Calculated properties

| Formula | System | Method | Remark | Result |
|---|---|---|---|---|
| a-Ta2O5 surface, OH coverage 4.7 nm⁻² | reaction O-H* + O-HfCl3* → (O)2HfCl2* + HCl (later ligand exchange; following O-H* + HfCl4 → O-HfCl3* + HCl; the grafted Hf is bonded to two O and one OH of the surface), 1.27 nm² cell | transition-state theory on rev-vdW-DF2//r2SCAN+rVV10 | r2SCAN+rVV10 missed its lab check on barriers; may be largely strain; one patch of a glass that a learned potential made; the products lie above the transition state | log10 of the rate constant in s⁻¹ at 100 °C 2.7; log10 of the rate constant in s⁻¹ at 200 °C 4.9; log10 of the rate constant in s⁻¹ at 300 °C 6.3; log10 of the rate constant in s⁻¹ at 400 °C 7.3 |
| hydroxylated monoclinic HfO2(001), with 7.6 bridging OH per nm² | reaction O-H* + BCl3 → O-BCl2* + HCl (first ligand exchange), 1.06 nm² cell | transition-state theory on RPBE//r2SCAN+rVV10 | r2SCAN+rVV10 missed its lab check on barriers; a higher saddle may lie on the way; a lower path may exist | log10(k/s⁻¹) from the adsorbed state at 100 °C 2.3; log10(k/s⁻¹) from the adsorbed state at 200 °C 4.7; log10(k/s⁻¹) from the adsorbed state at 300 °C 6.3; log10(k/s⁻¹) from the adsorbed state at 400 °C 7.4 |
| amorphous SiO2 with 4.1 × 10¹⁴ OH groups/cm² | reaction (O)2Si(SiCl3)Cl* + H2O → (O)2Si(SiCl3)(OH)* + HCl (co-reactant's ligand exchange; following O-H* + Si2Cl6 → O-Si(SiCl3)Cl2* + HCl and then O-H* + O-Si(SiCl3)Cl2* → (O)2Si(SiCl3)Cl* + HCl; the grafted Si is bonded to two O of the surface; SiCl3 = trichlorosilyl), 1.45 nm² cell | transition-state theory on HSE06-D3(BJ)//r2SCAN+rVV10 | r2SCAN+rVV10 missed its lab check on barriers; a higher saddle may lie on the way; one patch of a glass that a learned potential made | log10(k/s⁻¹) from the adsorbed state at 300 °C 4.4; log10(k/s⁻¹) from the adsorbed state at 400 °C 5.3 |
| β-Si3N4(0001) with 6.0 NH2 and 6.0 NH per nm² | reaction N-TaCl4* + N2H4 → N-TaCl3(NHNH2)* + HCl (co-reactant's ligand exchange; following N-H* + TaCl5 → N-TaCl4* + HCl; the grafted Ta is bonded to one N of the surface; one surface proton has also moved), 1.50 nm² cell | transition-state theory on RPBE//r2SCAN+rVV10 | r2SCAN+rVV10 missed its lab check on barriers; a higher saddle may lie on the way; other bonds change too; the products lie above the transition state; this method's largest rise lies between other states | log10(k/s⁻¹) from the adsorbed state at 400 °C 1.8 |